Calculated properties

Compound	Symmetry	Functional	Result
monoclinic erbium molybdenum carbide (Er2Mo2C3)	C2/m	r²SCAN	bulk modulus 172 GPa
orthorhombic intermetallic Zr6MnFe5	Immm	r²SCAN	heat of formation 0.0 eV/atom
vacancy-ordered double perovskite Rb2ZrCl6	Fm-3m	r2SCAN+rVV10	calculated electronic band gap 3.9 eV
rhombohedral Sb2TeSe2	R-3m	r2SCAN+rVV10	me* (DOS) 0.44 m₀; Nc at 300 K 7.3e+18 per cm³; energy offset of the second conduction band from the first 0.33 eV; mh 0.35 m₀; hole DOS mass mdh 0.43 m₀; effective valence band density of states (300 K) 7e+18 per cm³
orthorhombic intermetallic CuZnGa	Pnma	r²SCAN	intensity reflection coefficient at 450 nm 67 %; intensity reflection coefficient at 550 nm 64 %; intensity reflection coefficient at 633 nm 70 %; intensity reflection coefficient at 650 nm 71 %
tetragonal strontium platinum bismuth nitride (Sr2PtBiN)	P4/mmm	r2SCAN+rVV10	⟨q_Bader⟩(Sr) 1.42 e; ⟨q_Bader⟩(Pt) -0.18 e; ⟨q_Bader⟩(Bi) -1.43 e; ⟨q_Bader⟩(N) -1.23 e
murchisite (Cr5S6)	P-31c	r²SCAN	logarithmic volume derivative of the magnetic moment 0.47; bulk modulus of elasticity 82.5 GPa
monoclinic yttrium oxycarbonate (Y2O2(CO3))	C2/c	r2SCAN + SOC	r²SCAN bandgap including SOC 5.03 eV
tetragonal Li2EuSiSe4	I-42m	r²SCAN	⟨q_Bader⟩(Li) 0.89 e; ⟨q_Bader⟩(Eu) 1.49 e; ⟨q_Bader⟩(Si) 2.27 e; ⟨q_Bader⟩(Se) -1.38 e
Rb2Li2ThS4	C2/m	r2SCAN+rVV10	energy separation between the two highest valence bands 0.13 eV
trigonal strontium metatantalate (SrTa2O6)	P-31m	r²SCAN	shortest Ta–O bond length 1.99 Å; shortest Sr–O bond length 2.56 Å
tetragonal titanium manganese antimonide (Ti4MnSb2)	I4/mcm	r²SCAN	calculated electronic band gap 0.0 eV
monoclinic barium titanium oxide (Ba3Ti20O40)	C2/m	r2SCAN+U	valence band edge splitting ΔEv between spin channels 0.07 eV; opposite-spin CBM relative to the overall CBM 0.02 eV
monoclinic LiAlTeSe	Cc	r2SCAN+rVV10	hole effective mass at 3 degrees from the crystallographic c direction 0.57 m₀; hole effective mass along the b axis 1.8 m₀; hole effective mass at 3° from the normal to the bc plane 4.9 m₀
monoclinic Li4MnV3(PO4)4	Pm	r2SCAN+U	number of 2p electrons per oxygen atom in filled states 5.1; mean energy of the filled oxygen 2p states measured from the valence band edge -5.85 eV
monoclinic intermetallic Ba2PtGa	P21/m	r²SCAN	number of 4p electrons per gallium atom in filled states 2.9; EF-referenced center of mass of the occupied Ga 4p partial DOS -1.79 eV
hexagonal intermetallic Zr3Ir2Sn3	P-62m	r²SCAN	ε″ (interband, 3 eV) 18; ε″ (interband, 5 eV) 11
orthorhombic zinc indium aluminum fluoride (ZnInAlF6)	Imma	r2SCAN shifted to the HSE06 gap	long-wavelength refractive index 1.62; high-frequency dielectric constant 2.64; refractive index at 589 nm 1.66; long-wavelength refractive-index anisotropy 0.037; birefringence (λ = 589 nm) 0.049; Abbe number 26
BaAuZnGa2	I-4m2	r²SCAN	modulus of rigidity 20.0 GPa; Young's modulus (Y) 54.0 GPa; lateral contraction ratio ν 0.35; mass density 7.96 g cm⁻³; bulk modulus of elasticity 59.2 GPa; universal elastic anisotropy index 1.2
monoclinic intermetallic Ca2Au	C2/m	r²SCAN	plasma frequency ωp 3.76 eV; RMS Fermi velocity 4.89 ×10⁵ m/s; product of electrical resistivity ρ and carrier mean free path λ 18.8 ×10⁻¹⁶ Ω m²; min. plasma freq. 3.17 eV; largest principal plasma frequency 4.49 eV; figure of merit ρλ along the optimal transport axis 14.1 ×10⁻¹⁶ Ω m²
CdIn2SnBr6	P4mm	r2SCAN+rVV10	mh* (ab plane) 0.62 m₀; mh* along c 0.21 m₀
rhombohedral calcium bismuth platinum oxide (CaBi2PtO6)	R3	r²SCAN	atomic volume 14 Å³ per atom
monoclinic C6H3ClF3NO	P21/c	r2SCAN+rVV10	number of 2p electrons per nitrogen atom in filled states 3.5; mean energy of the filled nitrogen 2p states measured from the valence band edge -6.28 eV; number of 3p electrons per chlorine atom in filled states 5.0; mean energy of the filled chlorine 3p states measured from the valence band edge -3.25 eV; number of 2p electrons per fluorine atom in filled states 5.1; mean energy of the filled fluorine 2p states measured from the valence band edge -6.05 eV
MgCoRuO6	P-31c	r2SCAN+U	number of 3d electrons per cobalt atom in filled states 7.1; EF-referenced center of mass of the occupied Co 3d partial DOS -2.63 eV; number of 4d electrons per ruthenium atom in filled states 5.3; EF-referenced center of mass of the occupied Ru 4d partial DOS -5.21 eV; number of 2p electrons per oxygen atom in filled states 4.8; EF-referenced center of mass of the occupied O 2p partial DOS -3.42 eV
orthorhombic K2MoOS3	Pnma	r2SCAN+rVV10 shifted to the HSE06 gap	long-wavelength refractive index 2.22; high-frequency dielectric constant 4.94; refractive index at 589 nm 2.46; long-wavelength refractive-index anisotropy 0.267; birefringence (λ = 589 nm) 0.469; photon energy at which the direct absorption coefficient reaches 1 μm⁻¹ 2.57 eV
hexagonal Zr4SnN2S	P-6m2	r²SCAN	ε″ (interband, 0.5 eV) 39; ε″ (interband, 0.75 eV) 43; ε″ (interband, 1 eV) 34; ε″ (interband, 1.25 eV) 27; ε″ (interband, 1.5 eV) 21; ε″ (interband, 2 eV) 18
trigonal strontium chromium molybdenum oxide (Sr3Cr2MoO9)	P-3m1	r2SCAN+U	bulk modulus 170 GPa
orthorhombic intermetallic Mg3AgZn	Cmcm	r²SCAN	bulk modulus 55 GPa
rhombohedral intermetallic CaAu2Al	R-3m	r²SCAN	average Bader volume per Ca atom 14.3 Å³; average Bader volume per Au atom 31.2 Å³; average Bader volume per Al atom 10.0 Å³
Ba3U2PuS9	C2/m	r2SCAN+rVV10	local magnetic moment on U 1.56 μ_B; local magnetic moment on Pu 4.50 μ_B
monoclinic intermetallic Cu5Sn	C2/m	r²SCAN	total DOS at the Fermi energy calculated with SOC 0.28 per eV per atom
MgMo4Ir5	P4/mmm	r²SCAN	ε″ (interband, 0.5 eV) 50; ε″ (interband, 0.75 eV) 41; ε″ (interband, 1 eV) 43; ε″ (interband, 1.25 eV) 40; ε″ (interband, 1.5 eV) 41; ε″ (interband, 2 eV) 34